We ran DD-PBE0 on Ba2STe (P4/mmm) and found that its calculated direct band gap is 2.789 eV.
We ran PBEsol+SOC on LaAuAgGe2 (lanthanum gold silver germanide) (I-4m2) and found that its calculated bandgap is 0.0 eV.
When sodium ozonide (P21) is calculated with MACE-MPA-0 (machine-learned potential), the wavenumber of the lowest-lying optical phonon at the Brillouin zone centre (negative if imaginary) is 54.74 cm⁻¹.
We ran DFT (LDA) on the Pd-Ni-Au compound Pd4NiAu (P4/mmm) and found that its density of states within about 0.2 eV of the Fermi energy is 1.411 states/eV per atom, its spin polarization around the Fermi energy is -31.78 % and its largest atomic spin magnetic moment is 0.786 μ_B.
We ran DFT-PBEsol on BrLaO2Pb (I4mm) and found that its m_e* is 0.43 m_0.
We ran MVS on Ca5VO6 (calcium vanadium oxide) (C2/m) ([010] axis strained by +2%, remaining dimensions unchanged) (remark: not the ground state) and found that its largest atomic spin magnetic moment is 2.599 μ_B.
When Sn2S3Se (C2/m) is calculated with DFT (LDA), the mean atomic volume is 23 Å³ per atom.
We ran DFT (r2SCAN) on FrRb2TaO4 (francium rubidium tantalum oxide) (I-42m) (-1% (001) biaxial strain) and found that its mean atomic volume is 24 Å³ per atom.
When Al3As2Sb (I-4m2) is calculated with DFT (r2SCAN), the calculated bandgap is 1.5 eV.
When Sc2Zn (I4/mmm) (on the lattice of Hf2Zn) is calculated with DFT (r2SCAN), the density of states within about 0.2 eV of the Fermi energy is 1.206 states/eV per atom, the average Fermi velocity is 2.023 10⁵ m/s, the polarization-averaged intraband plasma energy is 2.794 eV, the ħω_p,ab is 2.555 eV, the unscreened plasma frequency along c is 3.218 eV and the direction-averaged ρλ is 17.95 10⁻¹⁶ Ω m².
We ran DFT (r2SCAN) on the Ti-Ta-Co compound Ti4TaCo3 (P4/mmm) and found that its mean atomic volume is 14 Å³ per atom.
When the Mg-Zn-Al compound MgZnAl (P-62m) is calculated with DFT (r2SCAN), the length of lattice vector a is 6.771 Å, the c is 3.971 Å, the theoretical density is 3.686 g/cm^3 and the mean nearest-neighbour distance is 2.658 Å.
We ran DFT (r2SCAN) on Zn4Si (zinc silicide) (Im-3m) (in the Au4Si lattice) and found that its density of states within about 0.2 eV of the Fermi energy is 0.310 states/eV per atom.
We ran DFT-PBEsol on GeHgLi2S2Se2 (C2) and found that its wavenumber of the lowest-lying optical phonon at the Brillouin zone centre (negative if imaginary) is 45.68 cm⁻¹.
When Au2Cs2KP2Rb (Pm) (at 4 GPa) is calculated with DFT (LDA), the mean atomic volume is 26 Å³ per atom.
We ran r²SCAN+SOC on BaCdCu2P2 (barium cadmium copper phosphide) (P-3m1) and found that its mean atomic volume is 19 Å³ per atom.